cubic BAs, Nᵢ, charge state -1 | r²SCAN | nearest-neighbor N–B distance 1.38 Å | nearest-neighbor N–As distance 1.72 Å | 2nd shortest N-As interatomic distance around N 2.32 Å | N–B distance (2nd to 3rd nearest B atoms) 2.67 Å